α-cristobalite SiO2(101) with 4.9 single silanols per nm², band of the bend of OH bonded to Si (mixed with the symmetric Si-O stretch of OH bonded to Si; the 6th highest in wavenumber of 6 such; one mode per cell) at the reacting site before the step Si-O-H* + HfCl4 → Si-O-HfCl3* + HCl (earlier: SiCl4 binds at O-H and loses Cl as HCl, then H2O replaces the grafted group's Cl with OH, releasing HCl (three times)), 1.6 nm² cell
functional: rev-vdW-DF2
remark: not checked against measurements
infrared intensity per cell for polarization perpendicular to the surface: 53 km/mol

cubic gold (Au) (space group Fm-3m, No. 225), Ir diffusion by exchange with a vacancy, on Au's site, paired with a vacancy of Au
functional: RPBE on r2SCAN geometries
remark: the same calculation in r2SCAN missed its lab check on differences between solutes
E_a for diffusion, equilibrium c_v: 1.70 eV
activation energy of diffusion at a fixed vacancy concentration: 1.42 eV